Computed values

- IrCu2Al6 (P2/m): r2SCAN mean distance from the Ir site to its 10 nearest neighbours 2.575 Å
- Ir4GeSi3 (Pm): PBE mean distance from the Ir site to its 10 nearest neighbours 2.689 Å
- NiIrPt2Si4 (Pm): PBE mean distance from the Ir site to its 10 nearest neighbours 2.651 Å
- Ir3PtGe4 (Pm): PBEsol mean distance from the Ir site to its 10 nearest neighbours 2.705 Å
- Ni2PdIrSi4 (Pm): PBEsol mean distance from the Ir site to its 10 nearest neighbours 2.555 Å
- Ir3CoSi4 (Pm): PBE mean distance from the Ir site to its 10 nearest neighbours 2.652 Å
- Ir2Pt2GeSi3 (Pm): PBE mean distance from the Ir site to its 10 nearest neighbours 2.667 Å